DFT results

formula  symmetry  method  volume-normalized absorption cross section of a small nanosphere in water (400–700 nm) [μm²/μm³]  volume-normalized absorption cross section of a small nanosphere in water (700–1350 nm) [μm²/μm³]
In2Ni2RhSc5  P4/mbm  DFT-r2SCAN  16  5.5
GeLaRh2Si  I4mm  DFT-r2SCAN  17  7.0
Al2CaIr2  P4/mbm  DFT-r2SCAN  17  7.5
AlIn2Ir2NiTi3  Amm2  DFT-r2SCAN  11  2.7
AgPbBr4  P21/c  r2SCAN+rVV10  6.5  16
LaMg6Zn2  P4/mmm  DFT-r2SCAN  10  3.4
AlPt12Zr3  P4/mmm  DFT-r2SCAN  7.8  2.0
NiAuGe2  P-3m1  DFT-r2SCAN  16  3.5
HfRh5Si  P4/mmm  DFT-r2SCAN  12  4.7
PdRhZr4  P4/mmm  DFT-r2SCAN  14  4.3
AlGaPd4Sc2  P4/mmm  DFT-r2SCAN  26  5.1
AsBiHg  P3m1  r2SCAN+rVV10  8.6  3.1
Dy2MgSi2  P4/mbm  DFT-r2SCAN  12  5.1
Ru6Y5Zr  Immm  DFT-r2SCAN  17  8.8
Ru2MnAl  P4/mmm  DFT-r2SCAN  12  4.8
GaGeLaNi2  P4/nmm  DFT-r2SCAN  22  7.0
PtRhSe4  C2/m  r2SCAN+rVV10  13  5.8
Ir3Sr  R-3m  DFT-r2SCAN  12  3.6
BiIn4Mg5  P4/mmm  DFT-r2SCAN  10  1.3
CoFeP2Sr  I-4m2  DFT-r2SCAN  22  7.5
CaGe3  I4/mmm  DFT-r2SCAN  13  3.0
Al2CuGa  Cmcm  DFT-r2SCAN  5.9  1.9
Ag3La2Sc  P4/mmm  DFT-r2SCAN  26  6.8
Ag2AsBaSe4  I222  r2SCAN+rVV10  12  2.5
InIr4Ti3  P4/mmm  DFT-r2SCAN  7.9  4.0
AsLa4SbTe2  P2/m  r2SCAN+rVV10  9.0  16
La2Cu3AuGa4  P-4m2  DFT-r2SCAN  24  5.5
Ga2Pd9Zr  P4/mmm  DFT-r2SCAN  12  3.8
Sn2SrZn2  P4/nmm  DFT-r2SCAN  10  6.0
Ag2Br8PbPd  P2/m  r2SCAN+rVV10  22  11
Co3Ga  Immm  DFT-r2SCAN  20  5.0
Ag6F5  C2/m  DFT-r2SCAN  16  7.2